| formula | symmetry | system | method | result |
|---|---|---|---|---|
| cubic GePdPt | F-43m | - | HSE06 | density of states within about 0.2 eV of the Fermi level 0.386 states/eV per atom; mean Fermi velocity 7.631 10⁵ m/s |
| tetragonal Ru₂ScZr | P4/mmm | - | HSE06 | density of states within about 0.2 eV of the Fermi level 0.295 states/eV per atom; mean Fermi velocity 8.156 10⁵ m/s; shear modulus (Hill average) 92.08 GPa; Young's modulus (Hill average) 235.6 GPa; elastic constant C11 357.9 GPa; elastic constant C12 94.59 GPa |
| hexagonal MoN | P6₃/mmc | +2.4% (10-10) biaxial strain, out-of-plane dimension fixed | r²SCAN | density of states within about 0.2 eV of the Fermi level 0.381 states/eV per atom; energy relative to the unstrained cell 31.20 meV/atom; mean in-plane stress, positive in tension 19.64 GPa |
| orthorhombic TeTi | Pnma | - | LDA | density of states within about 0.2 eV of the Fermi level 0.754 states/eV per atom |